Computed values

With HSE, we obtain for CuLaO2 [P63/mmc] (-0.5% biaxial strain parallel to (0001)) a computed minimum vertical band gap of 4.009 eV. Calculations on In2Se4Sr [I422] with optB88-vdW (remark: without LO-TO splitting) yield an ω_max(Γ) of 232 cm⁻¹. With r²SCAN, we obtain for Ag4AuIn [Pm] an average DOS within approximately ±0.4 eV of the Fermi level of 0.264 states/eV per atom and a frequency of the highest optical mode at Γ in the computed cell of 178.2 cm⁻¹. Calculations on AlB2P2As [I-4m2] (-1% biaxial strain in the (001) plane) with AM05 yield a V/N of 15 A^3/atom.